DFT results

tetragonal Ba2LaAu (P4mm, no. 99), cadmium incorporated on the gold sublattice, 1 out of 8 by hybrid DFT (HSE06) -> substitution energy 0.89 eV
cubic In3P2O8 (I-43d, no. 220), silicon incorporated on the phosphorus sublattice, 1 out of 8 by DFT-PBEsol -> substitution energy 0.55 eV
orthorhombic Pb3CdTe4 (Cmmm, no. 65), lithium incorporated on the lead sublattice (site 2 of 2), 1 out of 12 by DFT-PBEsol -> substitution energy -0.34 eV
L12 TaIr3 (Pm-3m), Fe substituting for Ir, 1 in 24 by DFT (r2SCAN) -> substitution energy 1.45 eV
ZnTiSiO5 (Cc), Cd substituting for Zn, 1 in 4 by WC (remark: doubtful: it includes the strain energy of another functional's geometry) -> substitution energy 0.56 eV
cubic BaAuGe (P213, no. 198), cadmium incorporated on the gold sublattice, 1 out of 8 by DFT (r2SCAN) -> substitution energy 0.85 eV
CaOF (C2/m), Cl substituting for O, 1 in 8 by hybrid DFT (HSE06) -> substitution energy 1.70 eV
chalcopyrite cadmium tin arsenide, silver incorporated on the tin sublattice, 1 out of 8 by DFT (LDA) -> substitution energy 1.94 eV
HfWO5 (Cc), Ta substituting for W, 1 in 4 by DFT-PBEsol -> substitution energy -0.66 eV
YRhBC (P4/nmm), Si substituting for C, 1 in 8 by AM05 (remark: doubtful: it includes the strain energy of another functional's geometry) -> substitution energy -0.16 eV
rhombohedral La3BiO (R-3m, no. 166), nitrogen incorporated on the oxygen sublattice, 1 out of 9 by hybrid DFT (HSE06) -> substitution energy 2.46 eV
hexagonal LaAuSi (P-6m2, no. 187), yttrium incorporated on the lanthanum sublattice, 1 out of 8 by SOGGA -> substitution energy 0.02 eV